DFT results

polar orthorhombic (Pca21) ZrO2 with Sc on 6.25% of the cation sites, compensating vacancies on 1.56% of the O sites and uncompensated vacancies on 1.56% of the O sites, stress-free, one quasi-random Zr30Sc2O62 cell | HSE06 (remark: not checked against measurements) | polycrystalline bulk modulus in the Hill approximation: 204 GPa | Hill average of the shear modulus, μH: 100 GPa